Calculated properties

amorphous form of Ga2O3, Ga atom (bonded to 4 O and 1 H; to 4 O without the defect; 1.83 Å from the defect) at interstitial H (charge -1; as H on metal; nearest metals Ga at 1.6 Å, Ga at 1.8 Å, Ga at 3.3 Å, Ga at 3.3 Å and Ga at 3.4 Å)
functional: DFT (r2SCAN)
remark: such values missed their lab check; a learned potential made the glass; usually not the lowest form at this charge
⁷¹Ga C_Q: -18.2 MHz
electric field gradient asymmetry parameter: 0.30

amorphous indium gallium zinc oxide with an atomic ratio of In:Ga:Zn = 1:4:1, Ga atom (bonded to 4 O; 3.26 Å from the defect) at interstitial H (charge +1; as a hydroxyl; nearest metals Ga at 2.3 Å, Ga at 2.6 Å, In at 2.7 Å, Zn at 3.0 Å and Ga at 3.2 Å)
functional: LAK on r2SCAN geometries
remark: such values missed their lab check; a learned potential made the glass
⁷¹Ga C_Q: 12.1 MHz